Simulation summary

thermal ALD of Ru on Ru(0001) from RuOF4, then CH3CH2I, then H2 (doses: 10 Pa for 2 s then 100 Pa for 10 s then 100 Pa for 10 s, with 5 s purges) was studied in a mean-field microkinetic model on r2SCAN+rVV10//rev-vdW-DF2 (worse than guessing on published processes) (remark: this model missed its lab check; self-limited growth), where its net areal density of Ru atoms added per cycle at 400 °C equals 0.60 atoms/nm².